Calculated properties

| Formula | Case | Functional | Remark | Result |
|---|---|---|---|---|
| slab model of the orthorhombic Pca21 HfO2 (101) surface (free-standing, 8 cation layers) | polar axis: c, biaxial strain: -3%, adsorbates: none, face labels: by as-cut polarization | one-shot HSE06 on r2SCAN+rVV10 orbitals and geometries | not checked against measurements; the film left that phase as it relaxed, and what it became depends on the search | surface excess energy per unit area, averaged over both sides and referenced to the equally strained crystal 1.654 J m-2; relative energy (unstrained monoclinic P21/c bulk taken as zero) 601.8 meV per cation |
| slab model of the monoclinic Hf0.5Zr0.5O2 (111) surface (P21/c, free-standing, 2 cation layers) | alternating planes of hafnium and zirconium, lateral lattice allowed to relax, areas as originally cut, pristine surfaces | PBEsol on r2SCAN+rVV10 geometries | not checked against measurements; the film left that phase as it relaxed, and what it became depends on the search | surface excess energy per unit area relative to the parent crystal, averaged over both sides 0.869 J m-2; total energy relative to the bulk m-phase (P21/c) 664.3 meV per cation; absolute vacuum-level difference between the two surfaces 0.00 eV |
| a free-standing (001) film of 4 cation layers cut from polar orthorhombic (Pca21) ZrO2 | polar axis c, in-plane lattice relaxed, with areas as cut, bare, faces named by its polarization as cut | LDA on r2SCAN+rVV10 geometries | not checked against measurements; the film left that phase as it relaxed, and what it became depends on the search | surface excess energy per unit area relative to the parent crystal, averaged over both sides 1.098 J m-2; total energy relative to the bulk m-phase (P21/c) 497.2 meV per cation; vacuum level offset ΔE_vac (positive polar face minus negative polar face) 0.00 eV |